According to TASK, the (100) ordered AgAlS0.5Se1.5 surface (C2) (t_film = 16.3 Å) has a VBM depth below vacuum of 6.60 eV. At the r²SCAN+D3(BJ)-ATM level, the (100) Ag2AsNaO4 surface (I-42m) (t_film = 4.9 Å) shows a VBM depth below vacuum of 4.86 eV. At the MS1 level, the (010) Se3Sn2Sr surface (Pmc21) (t_film = 11.0 Å) shows a VBM depth below vacuum of 4.91 eV. At the r²SCAN+rVV10 level, the (101) BaCaPb surface (P4/nmm) (t_film = 8.9 Å) shows a VBM depth below vacuum of 3.74 eV. According to r2SCAN, a (110) slab of IO2PbSb (around 11 Å in thickness, indices relative to the ordered structure's axes, outermost I exchanged for Cl) has a VBM depth below vacuum of 5.94 eV. At the TASK level, the (10-10) surface of MgCd2Se3 (P-3m1) (10.3 Å film) shows a VBM depth below vacuum of 4.98 eV. According to r2SCAN, the (10-11) surface of ilmenite-type ZnTiO3 (R-3) (4.2 Å film) has a VBM depth below vacuum of 6.53 eV. According to HSE06, the (001) surface of TlCdBr3 (Pnma) (15.2 Å film) has a VBM depth below vacuum of 6.86 eV. At the TM level, the (100) AgITe surface (C2/m) (t_film = 10.9 Å) shows a VBM depth below vacuum of 5.32 eV. According to PBEsol, the (010) ordered Mg0.5Zn0.5O surface (Pmc21) (t_film = 11.2 Å) has a VBM depth below vacuum of 5.20 eV. At the PBEsol level, a (010) slab of CdF4Ni (thickness ≈ 10 Å, indexed as {110} in the underlying tetragonal cell) shows a VBM depth below vacuum of 6.17 eV. According to PBEsol, the (100) HKSn surface (Ama2) (t_film = 11.7 Å) has a VBM depth below vacuum of 2.83 eV. According to PBEsol, the (001) surface of Cs2MnSnTe4 (Fddd) (19.0 Å film) has a VBM depth below vacuum of 4.13 eV. At the r²SCAN+rVV10 level, a free-standing 2D crystal of MgMoO6Te (P21212) (2-layer stack) shows a VBM depth below vacuum of 8.19 eV. At the r²SCAN+D3(BJ) level, the (010) ordered AlP0.6As0.4 surface (Cm) (t_film = 7.8 Å) shows a VBM depth below vacuum of 5.86 eV. At the LDA level, a free-standing 2D crystal of O6Sb2U (C2/m) (1-layer slab) shows a VBM depth below vacuum of 6.62 eV.